r2SCAN+rVV10 run on monoclinic Y6CN2 (C2/m) finished: maximum local moment m_max = 0.13 Bohr magnetons, Js = 0.00 T, unsigned degree of spin polarisation at EF = 0.00 %, magnetic energy difference ΔE = E_other − EFM (lowest-energy other order) = -31 meV per magnetic atom
r²SCAN run on GdRuO4 (C2/c) finished: maximum local moment m_max = 6.85 Bohr magnetons, Js = 0.00 T, magnetic energy difference ΔE = E_other − EFM (lowest-energy other order) = -25 meV per magnetic atom
r2SCAN+rVV10 run on orthorhombic CeYbSe3 (Cmcm) finished: maximum local moment m_max = 0.75 Bohr magnetons, Js = 0.00 T, unsigned degree of spin polarisation at EF = 0.00 %
r2SCAN+U run on chrysoberyl-type BeCr2O4 finished: maximum local moment m_max = 2.46 Bohr magnetons, Js = 0.00 T, magnetic energy difference ΔE = E_other − EFM (lowest-energy other order) = -13 meV per magnetic atom [measured: ordered moment = 1.55 μB (for Cr, 4.2 K, Cr I site)]
r2SCAN+rVV10 run on Fe5Ga3 (Cmmm) finished: maximum local moment m_max = 2.76 Bohr magnetons, Js = 1.51 T, unsigned degree of spin polarisation at EF = 13 %, magnetic energy difference ΔE = E_other − EFM (lowest-energy other order) = 73 meV per magnetic atom
r2SCAN+U run on orthorhombic Li2Mn2Si2O7 (Ama2) finished: maximum local moment m_max = 4.29 Bohr magnetons, Js = 0.00 T, magnetic energy difference ΔE = E_other − EFM (lowest-energy other order) = -3 meV per magnetic atom
r²SCAN run on monoclinic Cd15ReO8Te8 (C2) (remark: the magnetic order is undecided) finished: maximum local moment m_max = 0.66 Bohr magnetons, Js = 0.03 T, unsigned degree of spin polarisation at EF = 21 %, magnetic energy difference ΔE = E_other − EFM (lowest-energy other order) = 3 meV per magnetic atom
r²SCAN run on orthorhombic Cr3C (Pnma) finished: maximum local moment m_max = 1.24 Bohr magnetons, Js = 0.01 T, unsigned degree of spin polarisation at EF = 15 %, magnetic energy difference ΔE = E_other − EFM (lowest-energy other order) = -9 meV per magnetic atom
r²SCAN run on hexagonal LaMn6Sn2Ge4 (P6/mmm) (remark: the magnetic order is undecided) finished: maximum local moment m_max = 3.70 Bohr magnetons, Js = 0.00 T, unsigned degree of spin polarisation at EF = 0.00 %, magnetic energy difference ΔE = E_other − EFM (lowest-energy other order) = -1 meV per magnetic atom
r²SCAN run on hexagonal ZrMn2 (P63/mmc) finished: maximum local moment m_max = 3.42 Bohr magnetons, Js = 0.00 T, unsigned degree of spin polarisation at EF = 0.00 %, magnetic energy difference ΔE = E_other − EFM (lowest-energy other order) = -149 meV per magnetic atom
r2SCAN+U run on trigonal Zn2Fe(PO4)2 (P-3) (remark: the magnetic order is undecided) finished: maximum local moment m_max = 3.54 Bohr magnetons, Js = 0.30 T, magnetic energy difference ΔE = E_other − EFM (lowest-energy other order) = 0.0 meV per magnetic atom
r2SCAN+rVV10 run on triclinic Ga3Re(NO2)4(NO3)16 (P1) (remark: the magnetic order is undecided) finished: maximum local moment m_max = 0.49 Bohr magnetons, Js = 0.02 T